Q: What does r²SCAN give for La₈As₃SeS₄ (R-3m, rhombohedral)?
A: The electron phonon coupling lambda is 0.30, the three lowest branches share of lambda is 3 %, the superconducting temperature is 0.00 K, the superconducting temperature anisotropic is 0.00 K, the Sommerfeld coefficient with phonon enhancement is 21 mJ/(K² mol of formula units) and the states of both spins at Fermi level is 0.44 per eV per atom.

Q: What does r²SCAN give for AgInCr₄S₈ (F-43m, cubic)?
A: The net magnetic moment is 0.86 μB per atom.

Task: estimate the r2SCAN+U result for perovskite YTiO3 (Pnma) (at 600 K).
Answer: frequency below which heat is carried (50%) 77 cm-1 and frequency below which heat is carried (90%) 330 cm-1

Task: estimate the r²SCAN result for LiBaPO4 (P31c) (at 300 K).
Answer: frequency below which heat is carried in 100 nm grains (50%) 66 cm-1 and frequency below which heat is carried in 100 nm grains (90%) 243 cm-1